First-principles data

Calculations on lead selenite (P2<sub>1</sub>/m) with vdW-DF3-opt2 yield a formation energy of -1.14 eV/atom. Experiment gives it a formation enthalpy of -127.3 kcal/mol, or -1.104 eV/atom (298 K). Calculations on hexagonal close-packed lead with GGA-PBE yield a formation energy of 0.01 eV/atom. With r²SCAN, we obtain for Cs<sub>3</sub>Gd(PO<sub>4</sub>)<sub>2</sub> (P2<sub>1</sub>) a formation energy of -2.76 eV/atom. With r²SCAN, we obtain for V6O2N (P-31m) a formation energy of -1.29 eV/atom. With r²SCAN, we obtain for AcAl<sub>4</sub> (I4/mmm) a formation energy of -0.35 eV/atom. With r²SCAN+rVV10, we obtain for YAuTe<sub>2</sub> (R-3m) a formation energy of -0.90 eV/atom. With r²SCAN, we obtain for Al6SmSr (#187) a formation energy of -0.32 eV/atom. Calculations on CdZn3Se4 (P-43m) with r²SCAN yield a formation energy of -0.81 eV/atom.